Formula & Symmetry & Functional & Remark & Formation energy per atom [eV/atom] \\
\hline
C$_{2}$H$_{9}$N$_{4}$Te$_{4}$P & Cc, no. 9 & rVV10 & - & -0.01 \\
WTaSiGe$_{3}$ & C2, no. 5 & MS0 & doubtful: it includes the strain energy of another functional's geometry & -0.02 \\
TaCrIr$_{6}$ & P4/mmm, no. 123 & HSE06 & - & -0.50 \\
Y$_{3}$LuC$_{3}$ & Cc, no. 9 & PBEsol & - & -0.32 \\